DFT results

Within DFT-PBEsol, Rh at the Ir position ($\mathrm{Rh_{Ir}}$) in L12 TaIr$_{3}$ (substituted fraction x = 1/24) is found to have a substitutional energy of 0.06 eV.
Within DFT-r2SCAN, Cd at the Ga position ($\mathrm{Cd_{Ga}}$) in tetragonal La$_{2}$Ag$_{3}$GaAl$_{4}$ (P-4m2) (substituted fraction x = 1/4) is found to have a substitutional energy of 0.56 eV.
Within BEEF-vdW, Br at the O position ($\mathrm{Br_{O}}$) in cubic SrTiO$_{3}$ (Pm-3m) (substituted fraction x = 1/24) (remark: doubtful: it includes the strain energy of another functional's geometry) is found to have a substitutional energy of 5.62 eV.
O at the Se position ($\mathrm{O_{Se}}$) (site 1 of 2) in triclinic Pb$_{7}$S$_{2}$Se$_{3}$Te$_{2}$ (P-1) (substituted fraction x = 1/6) was studied in BLYP (remark: doubtful: it includes the strain energy of another functional's geometry), where its substitutional energy equals -0.78 eV.
Pb substituting for Ga in Nb3GaC2 (P63/mmc) (1 in 8) was studied in DFT-r2SCAN, where its substitutional energy equals 1.32 eV.
Within PET-OMat-S (machine-learned potential), Ge substituting for Cd in stannite Cu2CdSnS4 (I-42m) (1 in 4) is found to have a substitutional energy of 1.44 eV.
Bi at the P position ($\mathrm{Bi_{P}}$) in orthorhombic Ca$_{5}$SbP$_{2}$ (Fmmm) (substituted fraction x = 1/8) was studied in SevenNet-l3i5 (machine-learned potential), where its substitutional energy equals 1.36 eV.
As at the Sb position ($\mathrm{As_{Sb}}$) in hexagonal Sc$_{4}$C$_{2}$SbP (P-6m2) (substituted fraction x = 1/4) was studied in DFT-HSE06 (remark: doubtful: it includes the strain energy of another functional's geometry), where its substitutional energy equals 0.03 eV.
Sn at the P position ($\mathrm{Sn_{P}}$) (site 2 of 6) in monoclinic GaB$_{2}$P$_{3}$ (Cm) (substituted fraction x = 1/12) was studied in DFT-PBEsol, where its substitutional energy equals 2.15 eV.
Within PET-MAD-S 1.6 (machine-learned potential), Bi at the Si position ($\mathrm{Bi_{Si}}$) (next to 5 Ir and 4 Ta) in monoclinic TaIrSi (P2$_{1}$/m) (substituted fraction x = 1/12) is found to have a substitutional energy of 4.84 eV.
Within DFT-PBEsol, Al at the Ge position ($\mathrm{Al_{Ge}}$) in tetragonal ordered Ge$_{0.5}$Si$_{0.5}$O$_{2}$ (I-4) (substituted fraction x = 1/5) is found to have a substitutional energy of -0.79 eV.
Li substituting for Ge (site 3 of 5) in SnGe5S3Te3 (P1) (1 in 10) was studied in DFT-r2SCAN (remark: doubtful: it includes the strain energy of another functional's geometry), where its substitutional energy equals -1.90 eV.